## gaseous WHF⁻, quartet, anion of: fluorohydridotungsten
B2GP-PLYP-D3(BJ)//ωB97X-D3(BJ) results
remark: a ground state's spin is unsure
electronic energy of the sextet state with respect to the quartet state: 0.13 eV